Simulation summary

Formula	Symmetry	Method	Result	lab value
Fe6CoPd	R-3m	r2SCAN	atomic volume 12.2 Å³/atom	-
KLiZnSe2	I-4m2	r2SCAN shifted to the HSE06 gap	RI (long-wavelength limit) 2.19; electronic part of the relative permittivity (εel) 4.81; optical constant n at 589 nm 2.31; birefringence in the long-wavelength limit 0.030; birefringence at 589 nm 0.036; νd 12	-
ZrPt6In	P4/mmm	r2SCAN	average QTAIM atomic volume of Zr 11.3 Å³; average QTAIM atomic volume of Pt 17.6 Å³; average QTAIM atomic volume of In 13.1 Å³	-
Ra2Pt3O8	C2/m	r2SCAN shifted to the HSE06 gap	RI (long-wavelength limit) 2.26; electronic part of the relative permittivity (εel) 5.10; optical constant n at 589 nm 2.38; birefringence in the long-wavelength limit 0.196; birefringence at 589 nm 0.225; lowest photon energy with direct absorption coefficient α_dir ≥ 1 μm⁻¹ 2.48 eV	-
Rb4RhO4	I4/m	r2SCAN	magnetization M 0.00 μ_B/atom	-
Sr2Au3Zn4Al	P-4m2	r2SCAN	DOS at EF with SOC 0.47 per eV per atom	-
LaBiSb	Cmce	r2SCAN+rVV10	5d-projected electron count per La site in the occupied bands 2.1; 4f-projected electron count per La site in the occupied bands 0.2; normalized first moment of the occupied La 4f projected density of states about EF -1.12 eV; 6s-projected electron count per Bi site in the occupied bands 1.7; normalized first moment of the occupied Bi 6s projected density of states about EF -10.66 eV; 6p-projected electron count per Bi site in the occupied bands 3.2	-
La2Rh2Pd4B	P4/mmm	r2SCAN	average interband dielectric loss factor ε″ over the 800–2500 nm band 9.9	-
BaPt4Si4	I4/m	r2SCAN	Ba 5d projected DOS at the Fermi level (states/eV per Ba atom) 0.63; Pt 5d projected DOS at the Fermi level (states/eV per Pt atom) 0.095; Si 3p projected DOS at the Fermi level (states/eV per Si atom) 0.15	-
RbTlF4	Pbcm	r2SCAN	volumetric mass density 5.58 g/cm^3	RbTlF4 (Pca21): density = 5.77 g/cm³ (measured density)
ThMn2Si2	I4/mmm	r2SCAN	Mn–Si nearest-neighbor distance 2.48 Å; Th–Si nearest-neighbor distance 3.13 Å	-
Ba2AgBiO6	C2/m	r2SCAN shifted to the HSE06 gap	principal refractive index at 589 nm (9° from a) 2.90; refractive index along the b axis at 589 nm 3.21; refractive index at 589 nm nearly normal to the ab plane 3.50	-
Mn(VO)2(PO4)2·4H2O	I4/m	r2SCAN+U shifted to the HSE06 gap	ordinary index no at 589 nm (E ⊥ c) 1.66; refractive index along the c axis at 589 nm 1.88	-
Mg4ZnIn5	P-1	r2SCAN	stiffness coefficient c11 68.7 GPa; stiffness coefficient c12 40.0 GPa; stiffness coefficient c13 37.3 GPa; stiffness coefficient c22 71.5 GPa; stiffness coefficient c23 36.8 GPa; stiffness coefficient c33 70.1 GPa	-
Bi2Te7Cl8	P-1	r2SCAN shifted to the HSE06 gap + SOC	RI (long-wavelength limit) 2.96; electronic part of the relative permittivity (εel) 8.78; optical constant n at 589 nm 3.39; birefringence in the long-wavelength limit 0.739; birefringence at 589 nm 1.039; lowest photon energy with direct absorption coefficient α_dir ≥ 1 μm⁻¹ 1.01 eV	-
CaPd2As2	P4/mmm	r2SCAN	magnitude of the As quadrupole coupling constant 119 MHz; highest zero-field quadrupole resonance frequency of the As nuclei 59.7 MHz	-